First-principles data

rutile ZnF2 [P4_2/mnm], neutral native fluorine interstitial, 24-site supercell
functional: DFT (PBEsol)
maximum atomic displacement in the host lattice: 0.928 Å

Lu2 Mg1 [R32]
functional: PET-MAD-S 1.6 (machine-learned potential)
average volume per atom: 26.5 A^3/atom

Li1 Zn3(0001) slab [P6_3/mmc], 6.6 Å thin film
functional: DFT (PBE)
mean nearest-neighbour distance: 2.744 Å
slab thickness between the outermost nuclei: 4.804 Å
shortest interatomic distance: 2.713 Å

C1 Ge3 Si4 [Pm], neutral vacant silicon site (site 1 of 8), 32-site supercell
functional: HSE06 hybrid DFT
computed energy gap between occupied and unoccupied states: 0.124 eV

4H-SiC(10-10) slab, H-capped slab of thickness 5.4 Å
functional: HSE06@PBE
computed VBM–CBM gap: 4.21 eV
experimental value: bulk SiC (4H, P63mc): band gap = 3.25 eV (300 K)

ZrNbN2 [P-6m2], (11-20) surface, 7.6 Å film
functional: DFT (PBEsol)
surface formation energy: 2.72 J/m^2

delta-Pd2Al3 [P-3m1], (0001) surface, 10.4 Å film
functional: DFT-LDA
near-Fermi-level density of states (DOS, window half-width ≈ 0.2 eV): 0.228 states/eV per atom

Bi1 Li1 O3(11-20) slab [R-3c], 8.1 Å thin film
functional: DFT (PBE)
ionization potential (IP): 7.30 eV

Ag1 Te1 Tl1(010) slab [Pnma], 7.3 Å thin film
functional: HSE06@PBE
electron affinity χ: 3.81 eV

Al1 N1, ultrathin sheet
functional: DFT-LDA
electron affinity χ: 2.64 eV

hcp Y [P63/mmc], (11-20) surface, 9.0 Å film
functional: DFT (PBEsol)
surface formation energy: 1.12 J/m^2

Al1 Co2 Ti1 [P4/mmm], neutral vacant aluminum site, 32-site supercell
functional: DFT (PBEsol)
near-Fermi-level density of states (DOS, window half-width ≈ 0.4 eV): 0.603 states/eV per atom